Simulation summary

gas-phase ion-pair formation e⁻ + SnMe2F2 → SnMeF2⁻ + CH3⁺ + e⁻ by PBE0-D3(BJ)//ωB97X-D3(BJ) (remark: not checked against measurements) -> reaction threshold energy from thermochemistry at 0 K 10.09 eV
the gas-phase ion-pair formation e⁻ + InH2I → InH2⁺ + I⁻ + e⁻ by r2SCAN-D4//ωB97X-D3(BJ) (remark: not checked against measurements) -> reaction threshold energy from thermochemistry at 0 K 6.82 eV
MoO2⁺ formation from gas-phase MoO2Br (e⁻ + MoO2Br → MoO2⁺ + Br + 2e⁻) by CCSD(T)//ωB97X-D3(BJ) (remark: not checked against measurements; some of this molecule's thresholds have a large triples correction) -> reaction threshold energy from thermochemistry at 0 K 12.44 eV
the gas-phase dissociative ionization e⁻ + BEt3 → BEt2⁺ + C2H5 + 2 e⁻ by B2GP-PLYP-D3(BJ)//ωB97X-D3(BJ) (remark: not checked against measurements) -> reaction threshold energy from thermochemistry at 0 K 9.99 eV
gas-phase dissociative electron attachment e⁻ + InMe2Ph → InMePh + CH3⁻ by r2SCAN-D4//ωB97X-D3(BJ) (remark: not checked against measurements) -> reaction threshold energy from thermochemistry at 0 K 2.58 eV
ZrF3(NH3)⁺ formation from gas-phase ZrF4(NH3) (e⁻ + ZrF4(NH3) → ZrF3(NH3)⁺ + F + 2e⁻) by PBE0-D3(BJ)//ωB97X-D3(BJ) (remark: not checked against measurements) -> reaction threshold energy from thermochemistry at 0 K 12.58 eV
the gas-phase dissociative ionization e⁻ + Ti(NH3) → Ti⁺ + NH3 + 2 e⁻ by B2GP-PLYP-D3(BJ)//ωB97X-D3(BJ) (remark: not checked against measurements) -> reaction threshold energy from thermochemistry at 0 K 7.42 eV
HfO⁺ formation from gas-phase HfOI (e⁻ + HfOI → HfO⁺ + I + 2e⁻) by ωB97M-V//ωB97X-D3(BJ) (remark: not checked against measurements) -> reaction threshold energy from thermochemistry at 0 K 10.59 eV
gas-phase dissociative ionization e⁻ + AlMe3(NHMe2) → AlMe2(NHMe2)⁺ + CH3 + 2 e⁻ by r2SCAN-D4//ωB97X-D3(BJ) (remark: not checked against measurements) -> reaction threshold energy from thermochemistry at 0 K 8.20 eV
gas-phase dissociative ionization e⁻ + Ru(C6H6)(C4H6) → Ru(C6H6) + 1,3-C4H6⁺ + 2 e⁻, ligand: butadiene by ωB97M-V//ωB97X-D3(BJ) (remark: not checked against measurements) -> reaction threshold energy from thermochemistry at 0 K 12.11 eV
ionizing electron–MoCl3(NH2) collision in the gas phase that yields the MoCl3 cation, a neutral NH2 fragment and 2 free electrons by r2SCAN-D4//ωB97X-D3(BJ) (remark: not checked against measurements) -> reaction threshold energy from thermochemistry at 0 K 11.89 eV
gas-phase dissociative electron attachment e⁻ + NsBu2 → CH3CH2CH(CH3)N⁻ + CH3CHCH2CH3, parent molecule: di-sec-butylaminyl radical by B2GP-PLYP-D3(BJ)//ωB97X-D3(BJ) (remark: not checked against measurements) -> reaction threshold energy from thermochemistry at 0 K 2.79 eV